Calculated properties

[r²SCAN] CsAgC2 (P42/mmc), neutral O interstitial, 32-atom cell, from the pure elements: defect formation energy = -1.74 eV
[r2SCAN+rVV10] B1 Mg2 Ni3 (R3̄m, no. 166), neutral Mg-on-Ni antisite defect, 24-atom supercell: density of states within about 0.4 eV of the Fermi level = 0.416 states/eV per atom
[GGA-PBEsol] Se2 Te1 Zn3 (I2₁2₁2₁, no. 24): volume = 21.7 Å³/atom
[HSE] Al1 C4 Ta1 Ti6 (P6̄m2, no. 187), neutral vacant Ti site (site 3 of 3), 48-atom simulation cell, with respect to the elemental phases (remark: doubtful: it includes the strain energy of another functional's geometry): defect formation energy = 8.18 eV
[HISS] Al2 Cs2 O9 P2 (P1̄, no. 2), Ga replacing Al, substituted fraction x = 1/4: theoretical widest gap near the Fermi level = 7.588 eV, theoretical gap between filled and empty levels = 7.588 eV
[r²SCAN] stannite Cu2CdSnS4 (I-42m), Na substituting for Cd, 1 in 4: lattice constant a = 5.595 Å, lattice constant c = 10.88 Å, mean distance from the doped site to its 4 nearest neighbours = 2.613 Å, change in volume per atom = 0.419 %
[r²SCAN] ordered ZrAgSi₁.₅Ge₀.₅ (P4̄m2, no. 115): density of states within about 0.4 eV of the Fermi level = 0.381 states/eV per atom, energy of mixing from ZrAgGe2 and ZrAgSi2 in the P4/nmm structure = 9.391 meV/atom
[HSE12] SrLaNiO4 (I4mm), (100) surface, 9.5 Å film (remark: doubtful: this k-mesh is coarse for a metal): work function = 4.77 eV
[HSE12s] (101̄0) Au2 Mo1 Pd2 surface (P3̄m1, no. 164), film thickness 9.7 Å: theoretical band gap = 0.00 eV
[r²SCAN] MoOCl3 (C2), N substituting for O, 1 in 6 (remark: doubtful: it includes the strain energy of another functional's geometry): substitution energy = 2.83 eV
[LDA] In1 Ti2 (I4/mmm, no. 139): density of states within about 0.4 eV of the Fermi level = 1.014 states/eV per atom
[GGA-PBEsol] Ag1 Hf1 Zr2 (P4/mmm, no. 123): density of states within about 0.4 eV of the Fermi level = 0.832 states/eV per atom
[LDA] Pb4S2SeTe (Pm), neutral S-on-Se antisite, 32-atom cell, from the pure elements (remark: doubtful: it includes the strain energy of another functional's geometry): defect formation energy = -0.03 eV
[HSE] ordered Ta₀.₅Nb₀.₅Sn₂ (I422, no. 97): bulk modulus = 112 GPa
[HSE] Ba5Au2Ga (I4/mcm), neutral Ba vacancy (8-fold site), 32-atom cell: density of states within about 0.4 eV of the Fermi level = 0.799 states/eV per atom
[GGA-PBEsol] Fe1 Hg1 O1 (C2/m, no. 12): lattice constant a = 8.821 Å, lattice constant b = 3.588 Å, lattice constant c = 6.154 Å, density = 9.542 g/cm³, mean distance to the nearest neighbour = 2.105 Å, β of the conventional cell = 103.2 °
[GGA-PBEsol] Ni4 Sc3 Ti1 (Fmmm, no. 69): theoretical band gap = 0.00 eV
[BEEF-vdW] Nb1 Pd1 Ti1 Zn1 (P4mm, no. 99): density of states within about 0.4 eV of the Fermi level = 0.833 states/eV per atom
[GGA-PBEsol] (0 1 0) Ag2 In1 Mg8 surface (Imm2, no. 44), film thickness 14.2 Å: surface energy = 0.81 J/m2
[r²SCAN] (1 1 0) zircon-type GdCrO₄ surface, film thickness 7.6 Å: theoretical band gap = 0.00 eV
[HSE12s] (101̄0) Al3 Co2 Hf3 Rh1 surface (P6̄2m, no. 189), film thickness 17.8 Å: theoretical band gap = 0.00 eV
[HSE] InGa4P4As (R3m), neutral P-on-Ga antisite (site 4 of 4), 30-atom cell: theoretical widest gap near the Fermi level = 0.580 eV, theoretical gap between filled and empty levels = 0.580 eV
[WC] (1 0 0) Co1 Cu4 Pt2 surface (Immm, no. 71), film thickness 5.3 Å: work function = 4.65 eV
[HISS+SOC] Al3 As1 B2 P4 (Cm, no. 8): theoretical smallest direct gap = 1.753 eV